Computed values

According to transition-state theory on r2SCAN+rVV10, the etch step (*O)3SiF + HF(g) + NH3(g) → (*O)2SiF2 + *OH + NH3(g) (HF breaking the Si-O back bond, with NH3 as the proton's relay; once the site has reacted with 1 HF) on α-quartz SiO2(0001) with a bare, siloxane-reconstructed surface (cell area 1.44 nm²) (remark: this method missed its lab check on barriers; the products lie above the transition state) has a log₁₀[k(25 °C)/s⁻¹] for reaction from the adsorbed complex of 8.3, a log₁₀[k(250 °C)/s⁻¹] for reaction from the adsorbed complex of 9.5 and a log₁₀[k(600 °C)/s⁻¹] for reaction from the adsorbed complex of 10.1.
According to PBEsol ΔSCF on r2SCAN geometries, P_Si in ZrSiO4 (I41/amd) (charge -1, atom: P with 3 O at 1.56 to 1.59 Å and 1 Si at 2.32 Å, part of the defect) (remark: such values missed their lab check, which had only other elements) has a ΔE_B(P 2p) relative to P_Si (q = +1) of -2.45 eV.